DFT results

| crystal | method | remark | result |
|---|---|---|---|
| orthorhombic BaPd(010)/orthorhombic Co₂Si(100) | r2SCAN+rVV10 | - | work of separation 1.99 J/m²; shortest distance across 2.51 Å; contact potential -1.88 eV |
| a-Al₂O₃/crystalline Be interface, with 4.5 O/nm² at the interface | r2SCAN meta-GGA | a learned potential made the glass; this method failed its lab check | effective work function 3.728 eV |
| a-HfO₂/crystalline HfZr interface, with 4.5 O/nm² at the interface | r2SCAN meta-GGA | a learned potential made the glass; this method failed its lab check | effective work function 3.447 eV |
| cubic YPt₂(110)/orthorhombic InBr(010) | r2SCAN+rVV10 | - | shortest distance across 2.68 Å; interface dipole -0.59 eV |
| Si(110)/TiSi interface, with interfacial In | r2SCAN with HSE06 band edges | this method failed its lab check | electron barrier 0.41 eV; hole barrier 0.70 eV |
| InGaAs₂(001)/NiAs interface | r2SCAN meta-GGA | - | interface energy 0.92 J/m² |
| cubic Nb₃Au(111)/hexagonal MoTe₂(0001) | r2SCAN+rVV10 | this method failed a lab check: work of separation | work of separation 1.36 J/m² |
| Be(0001)/tetragonal zirconia-type ZrO₂(101) interface | r2SCAN+rVV10 with HSE06 band edges | - | electron barrier 1.43 eV |